Computed values

According to r2SCAN meta-GGA, HoCoC (P4₂/mmc, #131) has a bulk resistivity times mean free path along the axis where the product is largest of 97.9 ×10⁻¹⁶ Ω m². At the r2SCAN with spin–orbit coupling level, RaSr2Bi2 (P-3m1) shows a VB spin splitting of 0.00 meV, a valence-band spin-splitting constant of 0.00 eV Å, a spin-splitting energy ΔE (CB) of 0.00 meV and a conduction-band spin-splitting constant α of 0.00 eV Å. At the r2SCAN meta-GGA level, MgRu₂Si (Fm-3m, #225) shows a mean net atomic charge of Mg from Bader analysis of 1.60 e, a mean net atomic charge of Ru from Bader analysis of -0.97 e and a mean net atomic charge of Si from Bader analysis of 0.34 e. At the r2SCAN+rVV10 level, Ba6P3N (R-3) shows a convex hull distance ΔE_hull of 70 meV per atom, an E_coh of 3.93 eV per atom and a ρ of 4.26 g/cc. At the r2SCAN+rVV10 level, Ca₃Br₅Cl (Cmmm, #65) shows an EFG tensor eigenvalue Vzz for Cl of -4.82 ×10²¹ V/m², a chlorine electric field gradient (EFG) asymmetry parameter of 0.20, a magnitude of the Cl quadrupole coupling constant of 9.52 MHz and a highest ν_NQR(Cl) of 4.79 MHz. According to r2SCAN shifted to the HSE06 gap, InNbF₅ (Imma, #74) has a calculated onset energy in excess of the band gap Eg of 1.39 eV, an optical absorption edge at 10 μm⁻¹ (direct transitions only) of 3.73 eV, an optical absorption coefficient for vertical transitions at a wavelength of 589 nm of 0.00 per μm and an ideal solar cell efficiency for a 0.5 μm thick absorber with direct absorption only of 1.1 %. According to r2SCAN meta-GGA, Co₂NiPdN (P4/mmm, #123) has a C_abs/V of a small sphere in water (400–700 nm) of 17 μm²/μm³ and a C_abs/V of a small sphere in water (700–1350 nm) of 4.9 μm²/μm³. At the HSE06 hybrid DFT level, Cs₂LiCo(CN)₆ (Fm-3m, #225) shows a calculated lowest direct bandgap of 6.84 eV and a calculated fundamental gap including spin–orbit effects of 6.74 eV. At the r2SCAN meta-GGA level, the 121Sb Mössbauer spectrum of Mo₅Sb₄ (I4/m, #87) shows a Sb Mössbauer isomer shift with respect to InSb of 0.83 mm/s, a Sb quadrupole coupling constant of 8.47 mm/s, an EFG tensor eigenvalue Vzz for Sb of -19.3 ×10²¹ V/m² and an antimony electric field gradient (EFG) asymmetry parameter of 0.35. According to HSE06 hybrid DFT, MgCdPtO₄ (Imma, #74) has a calculated lowest direct bandgap of 2.67 eV, a calculated fundamental gap including spin–orbit effects of 2.69 eV and a calculated min. direct gap (incl. SOC) of 2.69 eV. At the r2SCAN meta-GGA level, MgZr₂Ni₂ (P4/mbm, #127) shows a magnitude of the Zr quadrupole coupling constant of 23.9 MHz, a highest ν_NQR(Zr) of 7.17 MHz, an EFG tensor eigenvalue Vzz for Ni of 5.09 ×10²¹ V/m², a nickel electric field gradient (EFG) asymmetry parameter of 0.31, a magnitude of the Ni quadrupole coupling constant of 19.9 MHz and a highest ν_NQR(Ni) of 10.1 MHz. At the r2SCAN meta-GGA level, Ba₃MnN₄ (Pbca, #61) shows an EFG tensor eigenvalue Vzz for Mn of -1.37 ×10²¹ V/m², a manganese electric field gradient (EFG) asymmetry parameter of 0.30, a magnitude of the Mn quadrupole coupling constant of 10.9 MHz and a highest ν_NQR(Mn) of 3.21 MHz. At the r2SCAN+U level, Li₁₂Mn₂O₉ (P1, #1) shows a me* (6° from [100]) of 4.8 m_e, an electron effective mass me* at 16° to [01−1] of 33 m_e and an electron effective mass me* at 28° to [1−1−1] of 42 m_e. According to r2SCAN meta-GGA, SrCu2Zn (R-3m) has a volume per atom of 20.6 Å³/atom. At the r2SCAN+rVV10 level, C₁₂H₁₁ClFeO (P2₁, #4) shows an O 2p orbital occupancy per atom of 4.6, an occupied O 2p band centre relative to the VBM of -4.12 eV, a Cl 3p orbital occupancy per atom of 5.1 and an occupied Cl 3p band centre relative to the VBM of -3.50 eV. According to r2SCAN meta-GGA, Pt9AgIn2 (P4/mmm) has an unscreened intraband plasma energy of 4.79 eV, a smallest principal Drude plasma energy ħω_p of 4.52 eV, an energy of the lowest plasmon mode of 22.91 eV, a Q_LSP (−ε′/ε″) at 633 nm of 0.40, an absorptance averaged over the solar spectrum in the opaque limit of 32 % and a fraction of daylight transmitted by a 10-nm-thick film of 19 %.